With r²SCAN+rVV10, we obtain for beta-MgCl2 (P-3m1) a net magnetic moment μ of 0.00 μB/atom.
With optB88-vdW, we obtain for MnTiSe4 (P2/m) a net magnetic moment μ of 0.00 μB/atom.
Calculations on Ba3P6O6N8 (P-3, #147) with r²SCAN+rVV10 yield a net magnetic moment μ of 0.00 μB/atom.
Calculations on CuGaOS (P2_1/c, #14) with r²SCAN yield a net magnetic moment μ of 0.00 μB/atom.
With r²SCAN, we obtain for MgZrO3 (P2_1/c, #14) a net magnetic moment μ of 0.00 μB/atom.
Calculations on ScNi27Si26 (Pm-3m, #221) with r²SCAN yield a net magnetic moment μ of 0.00 μB/atom.
Calculations on W3I7 (P2_1/c, #14) with r²SCAN yield a net magnetic moment μ of 0.00 μB/atom.
Calculations on ThHg3 (P6_3/mmc, #194) with r²SCAN yield a net magnetic moment μ of 0.00 μB/atom.
With r²SCAN, we obtain for Cu2FeSnSe4 (I-42m, #121) a net magnetic moment μ of 0.00 μB/atom.
Calculations on Ag2SnTe3 (Cc) with r²SCAN yield a net magnetic moment μ of 0.00 μB/atom.
Calculations on NaTlO2 (R-3m) with r²SCAN yield a net magnetic moment μ of 0.00 μB/atom.
Calculations on ScZn2Ge2 (Cmcm, #63) with r²SCAN yield a net magnetic moment μ of 0.00 μB/atom.
Calculations on Hf3Zn3C (Fd-3m, #227) with r²SCAN yield a net magnetic moment μ of 0.00 μB/atom.
Calculations on BiMnVO5 (P-1, #2) with r²SCAN yield a net magnetic moment μ of 0.00 μB/atom.
With r²SCAN, we obtain for Ca6Sn2NF (Fm-3m, #225) a net magnetic moment μ of 0.00 μB/atom.
With r²SCAN, we obtain for CsFe4As2 (R-3m, #166) (remark: the magnetic order is undecided) a net magnetic moment μ of 1.58 μB/atom.
With r²SCAN, we obtain for Zr2TaC3 (Pnma, #62) a net magnetic moment μ of 0.00 μB/atom.
Calculations on Ni2Mn3O8 (C2/m, #12) with HSE yield a net magnetic moment μ of 0.38 μB/atom.
With r²SCAN+U, we obtain for BiFe(BO3)2 (R-3, #148) a net magnetic moment μ of 0.00 μB/atom.
Calculations on NaGaCl4 (P2_12_12_1, #19) with r²SCAN+rVV10 yield a net magnetic moment μ of 0.00 μB/atom.
With r²SCAN+rVV10, we obtain for ZnInAlSe4 (I-4, #82) a net magnetic moment μ of 0.00 μB/atom.
With r²SCAN, we obtain for BiSb24As7S48 (Cm, #8) a net magnetic moment μ of 0.00 μB/atom.
Calculations on AgSi23O48 (P1, #1) with r²SCAN (remark: the magnetic order is undecided) yield a net magnetic moment μ of 0.04 μB/atom.
Calculations on Mg3Au2Ga3 (Cmcm) with r²SCAN yield a net magnetic moment μ of 0.00 μB/atom.
Calculations on CrSeBr (Pmmn) with r²SCAN+rVV10 (remark: the magnetic order is undecided) yield a net magnetic moment μ of 1.00 μB/atom.
With r²SCAN, we obtain for Mo7Cr (R-3m, #166) a net magnetic moment μ of 0.00 μB/atom.
With r²SCAN, we obtain for CoNi3Ge4 (Pm) (remark: the magnetic order is undecided) a net magnetic moment μ of 0.00 μB/atom.
With r²SCAN, we obtain for Si3C (P-4m2, #115) a net magnetic moment μ of 0.00 μB/atom.
With LDA, we obtain for Zr2Ge (I4/mcm) a net magnetic moment μ of 0.00 μB/atom.
Calculations on Ni2TiO4 (Fd-3m) with r²SCAN+U yield a net magnetic moment μ of 0.57 μB/atom.
With r²SCAN, we obtain for Mg36MoIr17 (P4/mmm, #123) a net magnetic moment μ of 0.00 μB/atom.
Calculations on CaAcAl (P6_3/mmc, #194) with r²SCAN yield a net magnetic moment μ of 0.00 μB/atom.